- Ag at the Σ13 symmetric tilt grain boundary of hcp Ru with boundary plane (31-40) and tilt axis [0001], substituting for Ru 2.5 Å from the boundary plane, one solute atom per 0.83 nm²: DFT-r2SCAN (remark: this method missed its lab check) segregation energy relative to a substitutional site in bulk Ru (negative = favorable segregation) -0.50 eV